Pt3Nb5O [#193] by r2SCAN → lattice parameter a 8.003 Å, length of lattice vector c 5.027 Å
HgRb2GeSe4 [#82], rubidium-site strontium (8-fold site), 1 of 8 replaced by PBEsol → lattice parameter a 7.811 Å, length of lattice vector c 8.269 Å, ⟨d⟩ from the doped site to its 8 NNs 3.409 Å, lattice volume change on a per-atom basis -0.260 %